{"formula": "normal spinel Mg2SnO4", "sg": "Fd-3m", "xc": "DFT-r2SCAN", "remark": "without LO-TO splitting", "highest zone-center phonon frequency [cm⁻¹]": 726}
{"formula": "wurtzite-derived Mg2SbN3", "case": "calculated at 600 K", "xc": "DFT-r2SCAN", "frequency below which heat is carried (50%) [cm-1]": 72, "frequency below which heat is carried (90%) [cm-1]": 229}
{"formula": "Ba2Mn2Sb2O", "sg": "P63/mmc", "case": "at 300 K", "xc": "r2SCAN+rVV10", "median free path (heat carriers) [nm]": 30, "median speed (heat carriers) [km/s]": 1.8, "median lifetime (heat carriers) [ps]": 17}
{"formula": "Ca4SbPO", "sg": "I4mm", "xc": "HSE06+SOC", "undoped Seebeck coefficient with scattering by density of states (900 K) [μV/K]": -663}
{"formula": "Nb1 P2 S8", "sg": "Cmce, No. 64", "xc": "r2SCAN+rVV10", "energy above hull [meV/atom]": 10, "cohesive energy [eV/atom]": 4.01, "density [g/cm³]": 2.43}
{"formula": "MnScWO6", "sg": "P42nm", "xc": "r2SCAN+U and HSE06", "remark": "has imaginary modes", "electronic permittivity": 5.18, "refractive index": 2.28, "birefringence": 0.211, "reflectance below the gap": 0.152, "electronic polarisability [Å³ per formula unit]": 14.1, "highest polar longitudinal frequency [cm-1]": 856}
{"formula": "Ca1 O5 Ti2", "sg": "Pmmn, No. 59", "case": "mobile holes (h⁺)", "xc": "HSE06+SOC", "Seebeck coefficient at 600 K (doping 1e+18 per cm³) [μV/K]": 812, "Seebeck coefficient at 600 K (doping 1e+19 per cm³) [μV/K]": 614, "Seebeck coefficient at 600 K (doping 1e+20 per cm³) [μV/K]": 416, "Seebeck coefficient at 600 K (doping 1e+21 per cm³) [μV/K]": 225}
{"formula": "La1 Nb3 O9", "sg": "P21/m, No. 11", "xc": "DFT-r2SCAN", "energy above hull [meV/atom]": 0.0, "cohesive energy [eV/atom]": 6.89, "density [g/cm³]": 5.46}
{"formula": "Co2 Cr1 Ga1", "sg": "Fm-3m, No. 225", "xc": "DFT-r2SCAN", "net magnetic moment [μB per atom]": 0.78, "experiment": "saturation moment per atom 0.752 μB (spontaneous moment from magnetization)"}
{"formula": "B1 Cu2 In1 Se4", "sg": "I-4, No. 82", "case": "electrons as charge carriers", "xc": "r2SCAN+SOC", "highest power factor over relaxation time (with a coefficient of at least 100 microvolt per K, 300 K) [×10¹⁰ W/(m K² s)]": 1.3, "highest power factor over relaxation time (with a coefficient of at least 100 microvolt per K, 600 K) [×10¹⁰ W/(m K² s)]": 3.6, "highest power factor over relaxation time (with a coefficient of at least 100 microvolt per K, 900 K) [×10¹⁰ W/(m K² s)]": 13}
{"formula": "Br4 Nb1 O1 Tl1", "sg": "C2, No. 5", "xc": "r2SCAN+rVV10", "rms displacement at 298 K (Tl, a) [Å]": 0.241, "rms displacement at 298 K (Tl, b) [Å]": 0.150, "rms displacement at 298 K (Tl, c) [Å]": 0.157, "rms displacement at 298 K (Nb, a) [Å]": 0.129, "rms displacement at 298 K (Nb, b) [Å]": 0.078, "rms displacement at 298 K (Nb, c) [Å]": 0.110}
{"formula": "Ba1 Bi1 O6 Sb1", "sg": "P-31c, No. 163", "xc": "DFT-r2SCAN", "rms displacement along one axis at 298 K (Ba) [Å]": 0.100, "rms displacement along one axis at 298 K (Bi) [Å]": 0.078, "rms displacement along one axis at 298 K (Sb) [Å]": 0.077, "rms displacement along one axis at 298 K (O) [Å]": 0.102}
{"formula": "O8 Sn1 Ti3", "sg": "Immm, No. 71", "case": "XPS Sn 3d signal, reference: white tin, in space group 141", "xc": "DFT-r2SCAN", "binding energy from the valence band top [eV]": 484.51, "binding energy shift [eV]": -0.39, "initial state part of the shift [eV]": -1.93, "screening part of the shift [eV]": 1.53}
{"formula": "H1 Se1 Y1", "sg": "P-6m2, No. 187", "xc": "DFT-HSE06", "electronic permittivity": 7.60, "refractive index": 2.76, "birefringence": 0.010, "reflectance below the gap": 0.219, "electronic polarisability [Å³ per formula unit]": 8.21}
{"formula": "S2 Sr1", "sg": "I4/mcm, No. 140", "case": "calculated at 600 K", "xc": "DFT-r2SCAN", "frequency below which heat is carried in 100 nm grains (50%) [cm-1]": 81, "frequency below which heat is carried in 100 nm grains (90%) [cm-1]": 151}
{"formula": "As1 Ca1 Sb1 Sr1 Zn1", "sg": "Cmc21, No. 36", "xc": "r2SCAN+rVV10", "rms displacement at 298 K (Sr, a) [Å]": 0.099, "rms displacement at 298 K (Sr, b) [Å]": 0.107, "rms displacement at 298 K (Sr, c) [Å]": 0.135, "rms displacement at 298 K (Ca, a) [Å]": 0.096, "rms displacement at 298 K (Ca, b) [Å]": 0.118, "rms displacement at 298 K (Ca, c) [Å]": 0.097}